formula	space group	system	functional	remark	conduction-band effective mass [m₀]
r-BN	R3m	sheet, 2 layers	MS2	doubtful	0.49
Cd8SeSTe6	Cm	-	DFT-PBE	-	0.07
AgNa3I4	No. 215	-	RPBE	-	0.36
Si3GeC2O4	C2	-	PBE+D3(BJ)	doubtful	0.66
Ga2TeSe	No. 8	2D slab, 1 layer	PBE+D3(BJ)	-	0.27
Li3NaC2O6	No. 12	-	r2SCAN+D3(BJ)	-	0.77
Pb5Ge3Se8	-	sheet	DFT-PBE	-	0.91
NaAg3Ta2Sb2O12	R3	-	DFT-PBE	doubtful	0.48
ZrNCl	No. 166	2D slab, 1 layer	DFT-r2SCAN	-	0.54
Ga2In2SSe3	No. 8	2D slab, 2 layers	PBE+D3(BJ)	-	0.15
A-type Lu2O3	-	-	DFT-r2SCAN	-	0.42
NbTaLuLaO8	No. 3	-	DFT-PBEsol	doubtful	2.29
SnZn4GeSi2N8	No. 1	-	DFT-PBE	-	0.22
ScLuSi2O7	No. 5	-	DFT-PBEsol	-	2.04
MoTe4Br	No. 2	-	rVV10	-	0.48
GaTe	No. 160	2D slab, 3 layers	rSCAN	-	0.26
AlGa3N4	No. 8	-	DFT (LDA)	-	0.21
WAu2S4	No. 111	-	DFT-PBE	doubtful	0.55
Sc2YLaO6	No. 146	-	DFT-PBEsol	-	1.57
Mg6SbPAs2	Fmm2	-	r2SCAN+D3(BJ)	-	0.28
GeSn4SiN8	No. 6	-	DFT-PBEsol	-	0.17
CaYScTe2Se2	P2/m	-	DFT-PBE	doubtful	0.34
ZrHfGe2O8	No. 119	-	MS2	-	0.48
PbC2O4	No. 2	2D slab, 1 layer	DFT (LDA)	-	1.96
tetradymite-type Sb2SeTe2	No. 166	2D slab, 1 layer	PBE+D3(BJ)	-	0.10
Sn4Ge4SSe5Te2	Pm	-	GLLB-SC	-	0.29
SnKCsCl6	No. 216	-	PBE+D3(BJ)	-	0.58
Al3In2As3P2	No. 44	-	PBE+D3	-	0.33
InScGeSiO7	No. 1	-	DFT-PBEsol	-	0.43
Ga2Tl2Te3Se	No. 42	-	DFT-PBEsol	doubtful: the gap is so narrow that the bands may be inverted	0.48
Si5C7	No. 1	-	SCAN	-	0.54
antifluorite Rb2O	-	-	DFT-PBEsol	-	0.34